Calculated properties

Calculations on Ga3InMg4Sr2N8 [P2/m] with r2SCAN yield a density of 4.91 g/cm³, an energy above competing phases of 16 meV/atom and a cohesive energy of 4.07 eV/atom. Calculations on GaPdLi2 [F-43m] with r2SCAN yield a density of 5.71 g/cm³, an energy above competing phases of -22 meV/atom, a cohesive energy of 3.06 eV/atom and a states at Fermi level of 0.34 per eV per atom. Calculations on Al8Si15As9 [P3m1] with r2SCAN yield a density of 3.14 g/cm³ and a states at Fermi level of 0.03 per eV per atom. Experimentally, Nb2PbO6 (phase not stated) has a density of 6.6 g/cm³ (298 K). With r2SCAN+rVV10, we obtain for Nb2PbO6 [R3m] (spin-restricted) a density of 6.44 g/cm³ and a cohesive energy of 6.30 eV/atom. Calculations on Nb4C3N [R-3m] with r2SCAN yield a density of 7.84 g/cm³, an energy above competing phases of 45 meV/atom, a cohesive energy of 7.44 eV/atom and a states at Fermi level of 0.30 per eV per atom. Calculations on InBO2 [P-6m2] with r2SCAN+rVV10 yield a density of 4.49 g/cm³, an energy above competing phases of 172 meV/atom and a cohesive energy of 5.54 eV/atom. Calculations on GeSb2Te [R3m] with r2SCAN+rVV10 yield a density of 6.19 g/cm³, an energy above competing phases of 39 meV/atom and a cohesive energy of 3.05 eV/atom. Calculations on Hf4Cr3Cs2Si3O24 [C2] with r2SCAN yield a density of 4.59 g/cm³, an energy above competing phases of 82 meV/atom and a cohesive energy of 6.11 eV/atom.